DFT results

Within r2SCAN+rVV10 with HSE06 band edges, a cubic NiAl(110) contact on cubic Li2Te(110), coincidence cell 3 (remark: this method failed a lab check: a barrier's change between two metals on one substrate) is found to have an n-type SBH of 1.07 eV and a p-type SBH of 1.85 eV.